{"compound": "beta-NiZn", "space_group": "Pm3̄m", "method": "r2SCAN, from the Fermi surface", "mean plasma energy ħω_p [eV]": 6.49}
{"compound": "CdZnTe₂", "space_group": "I4̄2d", "method": "r2SCAN+rVV10", "elastic shear modulus [GPa]": 19, "Young's modulus [GPa]": 49}
{"compound": "Mg₃Al₂N₄", "space_group": "C2/c", "method": "HSE06 with spin-orbit coupling where it matters, over all directions", "effective mass of electrons [mₑ]": 0.30}
{"compound": "GdPt₃", "space_group": "Pm3̄m", "method": "r2SCAN", "bulk modulus K [GPa]": 181}
{"compound": "Sc31TaAg32", "space_group": "Im-3m", "method": "PBEsol", "bulk modulus K [GPa]": 94}
{"compound": "cubic double perovskite barium magnesium tungstate", "method": "an optimally tuned hybrid with spin-orbit coupling", "calculated band gap [eV]": 4.91}
{"compound": "Pb₇Sn₂₄BTe₃₂", "space_group": "R3m", "method": "HSEsol", "calculated band gap [eV]": 0.00}
{"compound": "Fe₃Co₄Al (100)", "space_group": "P4/mmm", "method": "r2SCAN", "surface energy γ [J/m2]": 2.65}
{"compound": "LaRu₃B₂ (213̄1)", "space_group": "P6/mmm", "method": "r2SCAN", "surface energy γ [J/m2]": 2.01}
{"compound": "CaGa₂P₂", "space_group": "P6₃/mmc", "method": "r2SCAN", "D_calc [g/cc]": 3.83, "energy above the convex hull of competing phases [meV/atom]": -34, "cohesion energy [eV atom⁻¹]": 3.72, "observed": "density = 3.853 g/cm³ (hexagonal, single crystal, 200 K, X-ray density)"}
{"compound": "Ti₂In₂N (0001)", "space_group": "R3̄m", "method": "r2SCAN", "surface energy γ [J/m2]": 0.80}
{"compound": "Pb₁₅Zr₁₆VO₄₈", "space_group": "P1", "method": "r2SCAN", "elastic shear modulus [GPa]": 58, "Young's modulus [GPa]": 148}
{"compound": "Zr4TaAl3", "space_group": "I4/mcm", "method": "r2SCAN", "elastic shear modulus [GPa]": 59, "Young's modulus [GPa]": 152}
{"compound": "La₂₇MnIr₁₇ (101)", "space_group": "P1", "method": "r2SCAN", "surface energy γ [J/m2]": 0.78}
{"compound": "TlHf₅N₄ (101̄7)", "space_group": "R3̄m", "method": "r2SCAN", "surface energy γ [J/m2]": 1.60}
{"compound": "NaAlPo₂", "space_group": "Ibam", "system": "without spin polarization", "method": "r2SCAN+rVV10", "formation energy per atom [eV atom⁻¹]": -0.58}
{"compound": "LiRh₂Bi", "space_group": "Fm3̄m", "method": "r2SCAN", "formation energy per atom [eV atom⁻¹]": -0.29}
{"compound": "Na₃Sr₂TaO₆", "space_group": "C2/m", "method": "r2SCAN", "D_calc [g/cc]": 5.05, "energy above the convex hull of competing phases [meV/atom]": 22, "cohesion energy [eV atom⁻¹]": 5.30}
{"compound": "Ag₁₆Ta₁₅WO₄₈ (112̄0)", "space_group": "R3̄", "method": "r2SCAN", "surface energy γ [J/m2]": 1.25}
{"compound": "Bi₃NbO₇", "space_group": "C222₁", "method": "HSE06", "calculated band gap [eV]": 3.01}
{"compound": "high-temperature germanium diselenide", "method": "r2SCAN+rVV10", "V/N [Å³ per atom]": 29.4}
{"compound": "Cu₂ZrSe₃", "space_group": "C2/m", "method": "an optimally tuned hybrid (PBE-based, with a spin-orbit correction)", "excess of the minimum direct energy gap over Eg as predicted by the optimally tuned hybrid [eV]": 0.30}
{"compound": "K2Ag2ZrSe4", "space_group": "C222", "method": "r2SCAN+rVV10", "D_calc [g/cc]": 4.57, "energy above the convex hull of competing phases [meV/atom]": 27, "cohesion energy [eV atom⁻¹]": 3.87}
{"compound": "Hf₂AuAl₃ (112̄0)", "space_group": "R3̄m", "method": "r2SCAN", "surface energy γ [J/m2]": 1.84}